DFT results

optB86b-vdW run on Ac1 I1 Si1 (space group P-3m1, No. 164) finished: density = 6.46 g/cm³, states at Fermi level = 0.385 per eV per atom
DFT (r2SCAN) run on B2 Co1 Mn1 (space group Pmn2_1, No. 31) finished: calculated band gap = 0.00 eV